Simulation summary

- BiO6OsSr2 in C2/m, monoclinic: r2SCAN max. atomic moment 1.37 μ_B, magnetic polarization J 0.00 T, energy of the lowest non-ferromagnetic order relative to the ferromagnetic state -38 meV per magnetic atom
- Fe5Ga3Ge2 in Cmcm, orthorhombic: r2SCAN total magnetic moment per atom 0.0 μB/atom